Computed values

Within r²SCAN, Pd6CuAs (I4/mmm) is found to have a quadrupole coupling size (As) of 17.2 MHz and a highest NQR line (As) of 8.59 MHz. Within r²SCAN+rVV10, CsGd2CuSe3S (Cmcm) is found to have a quadrupole coupling size (Gd) of 61.4 MHz, a highest NQR line (Gd) of 32.8 MHz, a field gradient Vzz (Cu) of -3.19 ×10²¹ V/m², a field gradient's asymmetry (Cu) of 0.69, a quadrupole coupling size (Cu) of 17.0 MHz and a highest NQR line (Cu) of 9.13 MHz. Rb2HgNiF6 (Fm-3m) was studied in r²SCAN+U, where its quadrupole coupling size (Ni) equals 0.096 MHz, its highest NQR line (Ni) equals 0.048 MHz, its field gradient Vzz (F) equals 11.2 ×10²¹ V/m² and its field gradient's asymmetry (F) equals 0.00. CaBiO3 (Pnma) was studied in r²SCAN, where its quadrupole coupling size (Bi) equals 269 MHz and its highest NQR line (Bi) equals 42.2 MHz. Hf2ZrInC (P4/mmm) was studied in r²SCAN, where its quadrupole coupling size (Zr) equals 94.4 MHz, its highest NQR line (Zr) equals 28.3 MHz, its field gradient Vzz (In) equals 1.50 ×10²¹ V/m², its field gradient's asymmetry (In) equals 0.00, its quadrupole coupling size (In) equals 28.0 MHz and its highest NQR line (In) equals 4.66 MHz. Mg2Ga6Al (Amm2) was studied in r²SCAN, where its quadrupole coupling size (Al) equals 2.05 MHz and its highest NQR line (Al) equals 0.605 MHz. Within r²SCAN+rVV10, C4H8F4MoN2O4Zn (P3_121) is found to have a quadrupole coupling size (Mo) of 5.33 MHz and a highest NQR line (Mo) of 1.41 MHz. Ba2ZrSe4 (I4/mmm) was studied in r²SCAN+rVV10, where its quadrupole coupling size (Zr) equals 2.75 MHz and its highest NQR line (Zr) equals 0.826 MHz. LaCo2AsN (Cmcm) was studied in r²SCAN, where its quadrupole coupling size (Co) equals 24.2 MHz, its highest NQR line (Co) equals 4.68 MHz, its field gradient Vzz (As) equals 3.44 ×10²¹ V/m², its field gradient's asymmetry (As) equals 0.82, its quadrupole coupling size (As) equals 25.9 MHz and its highest NQR line (As) equals 14.3 MHz. KCuCdS2 (P2/c) was studied in r²SCAN+rVV10, where its quadrupole coupling size (Cu) equals 60.2 MHz, its highest NQR line (Cu) equals 30.2 MHz, its field gradient Vzz (Cd) equals 6.63 ×10²¹ V/m², its field gradient's asymmetry (Cd) equals 0.37, its field gradient Vzz (S) equals -2.16 ×10²¹ V/m² and its field gradient's asymmetry (S) equals 0.37. SrCa2TeO6 (R-3) was studied in r²SCAN, where its quadrupole coupling size (O) equals 6.36 MHz and its highest NQR line (O) equals 1.90 MHz. CaNiIn (Pnma) was studied in r²SCAN, where its quadrupole coupling size (Ni) equals 6.00 MHz, its highest NQR line (Ni) equals 3.08 MHz, its field gradient Vzz (In) equals -8.22 ×10²¹ V/m², its field gradient's asymmetry (In) equals 0.02, its quadrupole coupling size (In) equals 153 MHz and its highest NQR line (In) equals 25.6 MHz. Within r²SCAN, RbBa(NH2)3 (C2/c) is found to have a quadrupole coupling size (Ba) of 75.4 MHz and a highest NQR line (Ba) of 42.1 MHz. Within r²SCAN+U, Bi2CoPdO6 (P2_1/c) is found to have a quadrupole coupling size (Co) of 94.3 MHz and a highest NQR line (Co) of 20.0 MHz. CaPdSb (Pnma) was studied in r²SCAN, where its quadrupole coupling size (Pd) equals 66.5 MHz, its highest NQR line (Pd) equals 19.9 MHz, its field gradient Vzz (Sb) equals 11.2 ×10²¹ V/m², its field gradient's asymmetry (Sb) equals 0.15, its quadrupole coupling size (Sb) equals 147 MHz and its highest NQR line (Sb) equals 43.9 MHz. Within r²SCAN, BiTi2TaO8 (C2/m) is found to have a quadrupole coupling size (Ti) of 41.4 MHz, a highest NQR line (Ti) of 8.83 MHz, a field gradient Vzz (Ta) of -10.7 ×10²¹ V/m², a field gradient's asymmetry (Ta) of 0.38, a quadrupole coupling size (Ta) of 823 MHz and a highest NQR line (Ta) of 174 MHz. Hf2CrB6 (P6/mmm) was studied in r²SCAN, where its quadrupole coupling size (Cr) equals 9.31 MHz, its highest NQR line (Cr) equals 4.66 MHz, its field gradient Vzz (B) equals -0.51 ×10²¹ V/m², its field gradient's asymmetry (B) equals 0.16, its quadrupole coupling size (B) equals 0.505 MHz and its highest NQR line (B) equals 0.253 MHz. LaAu2ZnSi (I-4m2) was studied in r²SCAN, where its quadrupole coupling size (Zn) equals 4.45 MHz, its highest NQR line (Zn) equals 1.34 MHz, its field gradient Vzz (Si) equals -1.72 ×10²¹ V/m² and its field gradient's asymmetry (Si) equals 0.00. LaInBi3 (P2_1/m) was studied in r²SCAN+rVV10, where its quadrupole coupling size (In) equals 135 MHz and its highest NQR line (In) equals 21.6 MHz. Ba2CaPt4Ga3 (P-4m2) was studied in r²SCAN, where its quadrupole coupling size (Ca) equals 3.04 MHz and its highest NQR line (Ca) equals 0.651 MHz. Within r²SCAN+rVV10, MnTaTe5 (Cmcm) is found to have a quadrupole coupling size (Ta) of 222 MHz and a highest NQR line (Ta) of 46.9 MHz. dolomite-type SrSn(BO3)2 was studied in r²SCAN, where its quadrupole coupling size (O) equals 4.75 MHz and its highest NQR line (O) equals 1.27 MHz. YRh3Ge2 (P6/mmm) was studied in r²SCAN, where its quadrupole coupling size (Ge) equals 49.1 MHz and its highest NQR line (Ge) equals 8.18 MHz. Within r²SCAN+rVV10, technetium(III) bromide (P6_3/mcm) is found to have a quadrupole coupling size (Br) of 217 MHz and a highest NQR line (Br) of 109 MHz. ScPd4Ag3 (I4/mmm) was studied in r²SCAN, where its quadrupole coupling size (Pd) equals 100 MHz and its highest NQR line (Pd) equals 29.1 MHz. Within r²SCAN, CaMgTi2O6 (C2/c) is found to have a quadrupole coupling size (Mg) of 2.99 MHz, a highest NQR line (Mg) of 0.893 MHz, a field gradient Vzz (Ti) of 5.05 ×10²¹ V/m², a field gradient's asymmetry (Ti) of 0.98, a quadrupole coupling size (Ti) of 30.2 MHz and a highest NQR line (Ti) of 5.80 MHz. Within r²SCAN, RbPrCr2O8 (P-3m1) is found to have a quadrupole coupling size (Cr) of 2.75 MHz and a highest NQR line (Cr) of 1.37 MHz. Within r²SCAN, SrCaRu2Ge2 (P4mm) is found to have a quadrupole coupling size (Ca) of 0.536 MHz, a highest NQR line (Ca) of 0.115 MHz, a field gradient Vzz (Ru) of 7.54 ×10²¹ V/m², a field gradient's asymmetry (Ru) of 0.00, a quadrupole coupling size (Ru) of 83.9 MHz and a highest NQR line (Ru) of 25.2 MHz. SrCaNp2O8 (C2/m) was studied in r²SCAN+U, where its quadrupole coupling size (Ca) equals 2.49 MHz and its highest NQR line (Ca) equals 0.524 MHz. Within r²SCAN+U, CaNi3(CO3)4 (R32) is found to have a quadrupole coupling size (Ni) of 2.72 MHz and a highest NQR line (Ni) of 1.36 MHz. Within r²SCAN, SrNi5B2 (Immm) is found to have a quadrupole coupling size (B) of 0.211 MHz and a highest NQR line (B) of 0.110 MHz. NiZnAl4 (I4_1/amd) was studied in r²SCAN, where its quadrupole coupling size (Zn) equals 3.49 MHz, its highest NQR line (Zn) equals 1.05 MHz, its field gradient Vzz (Al) equals -1.47 ×10²¹ V/m², its field gradient's asymmetry (Al) equals 0.84, its quadrupole coupling size (Al) equals 5.23 MHz and its highest NQR line (Al) equals 1.42 MHz.